Calculated properties

H loss from CH3CC* to give CH2CC* and H* on the N-terminated (10-11) facet of epsilon-TaN by r2SCAN+rVV10//rev-vdW-DF2 (remark: not checked against measurements) => ΔE_rxn (species adsorbed separately) -0.80 eV